Computed values

MACE-MPA-0+D3(BJ) (machine-learned potential) run on hexagonal Hf2Co12Si7 (P-6), neutral hafnium vacancy (VHf) (18-fold site), 42-atom cell, from the pure elements finished: E_form = 4.83 eV
PET-MAD-S 1.6 (machine-learned potential) run on trigonal RaCoO6At (P312) finished: wavenumber of the lowest-lying optical phonon at the Brillouin zone centre (negative if imaginary) = 80.46 cm⁻¹
r2SCAN run on Zr3C2Sn MAX phase, neutral zirconium vacancy (VZr) (6-fold site), 36-atom cell finished: DOS near E_F (about ±0.4 eV) = 0.289 states/eV per atom
PBEsol run on orthorhombic In3N2P (Imm2), (100)-oriented surface, 7.4 Å film finished: E_vac − E_VBM = 5.19 eV
r2SCAN run on monoclinic AgBi2O3F (P2_1/m), (010)-oriented surface, 7.1 Å film finished: E_vac − E_VBM = 5.16 eV
r2SCAN run on hexagonal Y2LuScO6 (P-6m2), neutral interstitial yttrium (Y_{i}), 30-atom cell finished: maximum atomic displacement in the host lattice = 0.488 Å
PBEsol+D3(BJ) run on monoclinic Ba2P7I (P2_1/m), selenium on the phosphorus site (SeP) (site 5 of 5), 1 in 28 finished: total magnetization of the cell = 1.001 μ_B, largest on-site spin moment = 0.145 μ_B
HSE06 run on tetragonal Sr2Rh3PtGa4 (P-4m2), neutral gallium vacancy (VGa) (site 2 of 3), 30-atom cell finished: DOS near E_F (about ±0.4 eV) = 0.288 states/eV per atom